Calculated properties

CsRb2KS2 (P-4m2), +1.2% uniaxial strain along [100] / PBEsol / lowest ω_opt(Γ) (< 0 if imaginary): 45.70 cm-1 / ⟨ε_∞⟩: 3.348 / isotropically averaged refractive index n(λ → ∞): 1.830
InGaAlBP4 (I-4, no. 82) / HISS+SOC (remark: doubtful: it includes the strain energy of another functional's geometry) / mixing enthalpy with respect to I-42m Ga2AlBP4 and I-42m In2AlBP4: 5.663 meV per atom
W2MoS5Te (Cm, no. 8) / GFN1-xTB (tight binding) / calculated band gap: 1.4 eV
AuAlSnS4 (I-4, no. 82), on the lattice of AgAlSnS4 / r²SCAN (remark: without LO-TO splitting) / maximum zone-center phonon frequency (no LO-TO splitting): 441 cm-1
Rb2HfCl2I4 (C2/m, no. 12) / PBEsol / atomic volume: 37 Å^3/atom
SnPbInI7 (Cm) / HSEsol / calculated band gap: 2.1 eV
KAg2InCl6 (R-3, no. 148) / PBEsol / static dielectric constant: 7
Ba2Cu3S5 (Cmmm), +2% biaxial strain in the (001) plane / r²SCAN / DOS within ~0.2 eV of E_F: 0.342 states/eV per atom / E(ε) − E(0): 9.293 meV per atom / mean in-plane stress σ_∥ (positive = tensile): 2.978 GPa
Ga2SiTe (I-42d, no. 122), -2% uniaxial strain along [001] / PBEsol (remark: doubtful) / ⟨ε_∞⟩: 14.52 / isotropically averaged refractive index n(λ → ∞): 3.811
ordered Sn0.375Si0.125Ge0.5 (Cm, no. 8), at 2 GPa / HSE06 / calculated band gap: 0.0 eV
trichromium silicide (Cr3Si) (Fm-3m, no. 225), on the lattice of Co3Si / PBEsol / net magnetic moment μ: 0.0 Bohr magnetons per atom
ordered Cd0.25Hg0.75Se (Cm, no. 8) / r²SCAN / mean Cd–neighbor distance (4 nearest neighbors): 2.661 angstrom / mean Hg–neighbor distance (4 nearest neighbors): 2.677 angstrom